ωB97M-V/SMD//B3LYP-D4 with no outer waters predicts that [Ti(H$_{3}$SiO$_{4}$)(H$_{2}$O)$_{5}$]²⁺ in aqueous solution (octahedral, doublet, ligand bound by 1 O, protonated at O ×3; ligand, in any protonation state: silicate) has a q$_{IAO}$(Ti) of 1.44 e, an IAO-derived net charge of bound H$_{3}$SiO$_{4}$ of -0.39 e, an IAO charge per coordinated H2O (avg.) of 0.19 e, a highest IAO charge on any H atom of 0.446 e and a spin population on Ti of 1.00.